1. Ta10Nb3 [P-1, No. 2]: HSE06 calculated band gap 0.00 eV
2. SnGeTe3 [Ima2, No. 46]: HSE12 density of states within about 0.2 eV of the Fermi level 0.300 states/eV per atom